DFT results

Compound & Symmetry & System & Theory & Remark & Result \\
\hline
Cr$_{4}$SO$_{3}$Br$_{4}$ & - & 2D form & rev-vdW-DF2 & doubtful & E$_{vac}$ − E$_{VBM}$ 5.7 eV \\
SnGeS2Se2 & Cm & sheet, 1 layer & LDA & - & computed VBM–CBM gap 0.2 eV \\
Hf$_{2}$NbTi$_{3}$C$_{6}$ (hafnium niobium titanium carbide) & C2/m, monoclinic & neutral titanium monovacancy (site 2 of 2), supercell of 24 atoms & GGA-PBEsol & - & N(E) within ~0.4 eV of E$_{F}$ 0.325 states/eV per atom \\
Hf$_{3}$NbC$_{4}$ (hafnium niobium carbide) & R$\bar{3}$m, rhombohedral & (11$\bar{2}$0) slab, 6.5 Å thin film & r²SCAN & - & work function φ 3.4 eV \\
ordered Al$_{4.5}$In$_{1.5}$S$_{7}$ & Pm, monoclinic & - & PET-OMat-S (machine-learned potential) & - & volume per atom 21 Å^3/atom \\
HfSSe & Cm, monoclinic & neutral hafnium monovacancy (next to 3 S and 3 Se), supercell of 27 atoms & r²SCAN+D3(BJ) & - & mean radial shift ⟨Δr⟩ of the defect's first neighbours (negative if inward) -0.266 Å; maximum displacement of a host atom from its unrelaxed position 1.977 Å \\
CaBa$_{3}$F$_{4}$Cl$_{4}$ & I4mm, tetragonal & neutral barium monovacancy (site 1 of 2), 24-atom supercell, referenced to the pure elements & r²SCAN & - & formation energy 10.2 eV \\
O1-nickel dioxide & P$\bar{3}$m1, trigonal & 2D form, 3-layer stack & rev-vdW-DF2 & - & cleavage energy E$_{cl}$ 0.3 J m⁻² \\